With PET-OMat-S (machine-learned potential), we obtain for tantalum niobium vanadium silicide (Ta2NbVSi2) in P3m1, trigonal a Hill shear modulus of 36.42 GPa, a polycrystalline Young's modulus (Hill) of 101.5 GPa, a C11 of 217.5 GPa, a C12 of 115.0 GPa, a C13 of 134.6 GPa and a C33 of 233.3 GPa.
Calculations on intermetallic FePtPd2Ni4 in Pmm2, orthorhombic with PET-OMat-S (machine-learned potential) yield a Hill shear modulus of 77.37 GPa and a polycrystalline Young's modulus (Hill) of 203.9 GPa.
With GFN1-xTB (tight binding), we obtain for Sn3Si5 in P3m1 a Hill shear modulus of 24.99 GPa, a polycrystalline Young's modulus (Hill) of 66.57 GPa, a C11 of 96.96 GPa, a C12 of 43.62 GPa, a C13 of 46.81 GPa and a C33 of 132.1 GPa.
Calculations on In5P2As3 in C2, monoclinic with PET-OMat-S+D3(BJ) (machine-learned potential) yield a Hill shear modulus of 27.92 GPa, a polycrystalline Young's modulus (Hill) of 72.06 GPa, an isotropic Poisson ratio (VRH) of 0.290, a calculated Vickers hardness (empirical relation) of 4.216 GPa, a polycrystalline longitudinal sound velocity of 4.251 km/s and a transverse elastic wave velocity in the polycrystal of 2.310 km/s.
With MACE-MPA-0 (machine-learned potential), we obtain for cubic palladium disulfide (remark: doubtful: the cell is unstable against strain in DFT) a Hill shear modulus of 17.96 GPa, a polycrystalline Young's modulus (Hill) of 49.45 GPa, a C11 of 77.11 GPa, a C12 of 61.74 GPa, a C44 of 31.34 GPa and an isotropic Poisson ratio (VRH) of 0.377.
Calculations on Si3CO8 in C2, monoclinic with MACE-MPA-0 (machine-learned potential) yield a Hill shear modulus of 48.33 GPa and a polycrystalline Young's modulus (Hill) of 97.50 GPa.
Calculations on manganese iron gallium oxide (MnFeGa4O8) in F-43m, cubic with PET-OMat-S (machine-learned potential) (remark: not the ground state) yield a Hill shear modulus of 56.09 GPa, a polycrystalline Young's modulus (Hill) of 150.6 GPa, a C11 of 200.1 GPa, a C12 of 138.6 GPa, a C44 of 83.84 GPa and an isotropic Poisson ratio (VRH) of 0.342.
Calculations on scandium bismuth iron oxide (ScBiFe2O6) in R3, rhombohedral with MACE-MPA-0 (machine-learned potential) yield a Hill shear modulus of 54.05 GPa, a polycrystalline Young's modulus (Hill) of 142.6 GPa, a C11 of 237.8 GPa, a C12 of 123.6 GPa, a C13 of 80.41 GPa and a C33 of 169.5 GPa.
Calculations on Pt2Pd2GeSi3 in Pm, monoclinic with PET-OMAD-S (machine-learned potential) yield a Hill shear modulus of 61.78 GPa and a polycrystalline Young's modulus (Hill) of 164.7 GPa.
In experiments on LiNbO3 (R3c), the shear modulus is 68 GPa, the Young's modulus is 170 GPa, the C11 is 203 GPa (single crystal), the C12 is 55.61 GPa (single crystal, constant electric field, ultrasonic), the C13 is 75 GPa (single crystal, constant field) and the C33 is 245 GPa (single crystal). Calculations on ferroelectric lithium metaniobate with vdW-DF yield a Hill shear modulus of 48.38 GPa, a polycrystalline Young's modulus (Hill) of 124.9 GPa, a C11 of 180.4 GPa, a C12 of 57.08 GPa, a C13 of 55.56 GPa and a C33 of 200.7 GPa.
Calculations on platinum nitride (Pt3N) in P6_322, hexagonal with PET-OMat-S (machine-learned potential) yield a Hill shear modulus of 22.14 GPa, a polycrystalline Young's modulus (Hill) of 64.24 GPa, a C11 of 231.2 GPa, a C12 of 202.6 GPa, a C13 of 210.2 GPa and a C33 of 247.9 GPa.
Calculations on intermetallic Fe3Pt2Ni3 in P4mm, tetragonal with EAM (force field) yield a Hill shear modulus of 48.85 GPa, a polycrystalline Young's modulus (Hill) of 134.6 GPa, a C11 of 217.9 GPa, a C12 of 163.7 GPa, a C13 of 174.5 GPa and a C33 of 194.9 GPa.